* Zn2Mn6CN (#123): r²SCAN D_calc 6.42 g/cc, decomposition energy (negative if stable) -7 meV atom⁻¹, E_coh 3.72 eV atom⁻¹, density of states at the Fermi level 0.36 per eV per atom